{"formula": "silver at the sigma-3 (110) CSL twist boundary of body-centred cubic Mo", "case": "substituting on the most compressed Mo site, one solute atom per 0.84 nm²", "xc": "r2SCAN", "remark": "this method missed its lab check", "segregation energy from a substitutional site in bulk Mo (negative if bound) [eV]": 0.10}